- CoGeAs (P21/c): HSE06 calculated band gap 0.00 eV
- Cl8Co2Np (C2/c): r²SCAN+U+rVV10 band centre from the valence band top (filled shells, Cl 3p) -2.25 eV
- Al10O19Si2 (Cmc2_1): r2SCAN r2SCAN gap without the coupling 4.22 eV
- I3TlZn (P1): r²SCAN+rVV10 electrons per atom (filled shells, Tl 6s) 2.0, band centre from the valence band top (filled shells, Tl 6s) -3.98 eV, electrons per atom (filled shells, Tl 6p) 0.9, electrons per atom (filled shells, Zn 3d) 10, band centre from the valence band top (filled shells, Zn 3d) -6.25 eV, electrons per atom (filled shells, I 5p) 5.4
- Ba3Bi2Sb2Zn2 (C2/m): r²SCAN+rVV10 elastic constant (C46) 5.9 GPa
- kappa-AlCCo3: r2SCAN unscreened plasma energy of free electrons 3.82 eV, lowest plasmon 17.13 eV, sunlight absorbed by an opaque piece 51 %, daylight through a 10 nm film 25 %, mean interband ε2 from 800 to 2500 nm 17
- LiY2IrO6 (P21/c): HSE06 sizes of the largest moments within atomic spheres (Ir) 0.89 μB, sizes of the largest moments within atomic spheres (O) 0.18 μB
- Rh6VZn5 (Cmmm): r2SCAN volume 13.3 Å³/atom